{"compound": "HfBaAs2O8", "space_group": "C2/m, monoclinic", "system": "in the BaTiAs2O8 lattice", "method": "HSE06+BSE", "binding energy of the lowest Q = 0 exciton [eV]": 1.040, "optical gap (lowest bright exciton) [eV]": 5.143, "refractive index at 589 nm including excitonic effects": 1.872}
{"compound": "η-AuSn4", "space_group": "Ccce", "system": "+1.6% uniaxial strain along [001]", "method": "DFT (r2SCAN)", "DOS within ~0.2 eV of E_F [states/eV per atom]": 0.410, "strain energy E_s [meV atom⁻¹]": 1.642, "uniaxial normal stress (compression negative) [GPa]": 1.172}